Within r2SCAN+rVV10, krettnichite (PbMn2V2O8(OH)2) is found to have a theoretical density of 4.93 g/cm^3, a decomposition energy (negative if stable) of -4 meV per atom and a cohesive energy (E_coh) of 5.20 eV/atom.

Within PBE, Ca3IrSi (Pmc21) is found to have an average volume per atom of 25.7 A^3/atom.

Within r2SCAN, Rb2TlCuF6 (Fm-3m) is found to have a calculated Eg^dir of 0.25 eV.

Within r2SCAN+rVV10, ThOsBr (P4/nmm) is found to have an average volume per atom of 25.2 A^3/atom.

GaCrF6 (R-3) was studied in r2SCAN, where its magnetic moment per atom equals 0.38 Bohr magnetons per atom.

Lu11Ag9F42 (P-6) was studied in HSE06, where its calculated Eg^dir equals 4.61 eV, its theoretical density equals 7.73 g/cm^3 and its decomposition energy (negative if stable) equals 21 meV per atom.

Within r2SCAN+U, LiCrMoO4 (C2/c) is found to have a magnetic moment per atom of 0.00 Bohr magnetons per atom.

Cs3Ho2F9 (R3m) was studied in r2SCAN (remark: 4f moments left out), where its magnetic moment per atom equals 0.00 Bohr magnetons per atom.

Within r2SCAN+U, CsCe3Br10 (Fm-3m) is found to have a bulk modulus B of 36 GPa.

Within r2SCAN, CsRbFe4O8 (R3) is found to have an average volume per atom of 15.9 A^3/atom.

Cs3SeI (Pnma) was studied in HSE06, where its calculated band-gap energy equals 2.11 eV.

Within PBE, Rb3Eu2H7 (I4/mmm) is found to have an average volume per atom of 22.6 A^3/atom.

TiAuIn (P63/mmc) was studied in r2SCAN, where its magnetic moment per atom equals 0.00 Bohr magnetons per atom.

Ag2TiTeO6 (R3) was studied in PBE, where its average volume per atom equals 13.7 A^3/atom.

La2ZnSb4 (P-4m2) was studied in r2SCAN, where its ΔEf equals -0.94 eV/atom.

MgSO4·5H2O (P-1) was studied in r2SCAN+rVV10, where its magnetic moment per atom equals 0.00 Bohr magnetons per atom.

SrGe2 (P6/mmm) was studied in r2SCAN, where its theoretical density equals 5.02 g/cm^3, its decomposition energy (negative if stable) equals 93 meV per atom, its cohesive energy (E_coh) equals 3.66 eV/atom and its DOS at EF equals 0.42 per eV per atom.

Within G0W0 from r2SCAN (with r2SCAN's spin-orbit coupling added), Sr2HgF6 (Immm) is found to have a calculated direct bandgap Eg,dir (G0W0 with SOC) of 6.23 eV and a calculated G0W0+SOC direct–fundamental gap difference of 0.03 eV.

Within HSE06, CrSBr (F-43m) is found to have a calculated band-gap energy of 2.31 eV. In the lab, CrSBr (Pmmn) shows a band gap of 1.5 eV (approximate).

Within r2SCAN, Na4BaO3 (Imm2) is found to have a calculated Eg^dir of 2.44 eV.

Sr3P2S8 (P-3m1) was studied in r2SCAN+rVV10, where its theoretical density equals 3.17 g/cm^3, its decomposition energy (negative if stable) equals 46 meV per atom and its cohesive energy (E_coh) equals 4.27 eV/atom.

Within r2SCAN, K2LiGaN2 (Ibam) is found to have a theoretical density of 3.39 g/cm^3, a decomposition energy (negative if stable) of 135 meV per atom and a cohesive energy (E_coh) of 2.88 eV/atom.

Within r2SCAN, YbOs2 (P63/mmc) is found to have a maximum on-site magnetic moment of 0.35 μB, a saturation magnetization of 0.09 T, a magnitude of the spin polarization at the Fermi level of 34 % and an energy of the lowest non-ferromagnetic order relative to the ferromagnetic state of 1 meV per magnetic atom.

Within r2SCAN, CaGdZr3N5 (R3m) is found to have a bulk modulus B of 203 GPa.